First-principles data

loss of one H atom from adsorbed CH3CH2CH2CH2 to the Al/Ni-terminated NiAl(110) surface, leaving CH3CH2CH2CH* and H*; RPBE//rev-vdW-DF2; activation energy from the adsorbed reactant 0.85 eV
dissociation of adsorbed SiHCl3 into adsorbed SiCl3 and H on Ni(111); rev-vdW-DF2 (remark: this method missed its lab check; the path may rise further; it probably has a faster way to split; only an estimate, as no saddle converged; further bonds break past the saddle); activation energy from the adsorbed reactant 0.23 eV; TS energy vs. gas-phase reactant -0.20 eV
breakdown of Al(CH2CHCH2)(C2H5) already adsorbed on Al/Co-terminated CoAl(110) into Al(C2H5)* and CH2CHCH2*; rev-vdW-DF2 (remark: this method missed its lab check); activation energy from the adsorbed reactant 0.18 eV
reaction Al(CH3)2(Cp)* → Al(CH3)(Cp)* + CH3* on Al/Sc-terminated Al3Sc(111); r2SCAN+rVV10//rev-vdW-DF2 (remark: the same calculation in rev-vdW-DF2 missed its lab check); activation energy from the adsorbed reactant 0.43 eV; TS energy vs. gas-phase reactant -0.99 eV